DFT results

monoclinic O2Zr [#14], complex of an Al atom occupying a Zr lattice site and a Cl atom occupying an O lattice site (Al_Zr–Cl_O), charge +1, spin 1/2, on the O site with 3 Zr at a mean 2.09 Å, about C1 symmetry, nucleus: Zr with 7 O at 2.01 to 2.41 Å, 2.17 Å from the atom with the most spin
functional: DD-PBE0 on HSE06 geometries
remark: this charge is never the stable one; the isotropic part is numerically unsure by about 3 MHz; the isotropic part lacks core polarization
isotropic hyperfine parameter a for zirconium-91: 11.0 MHz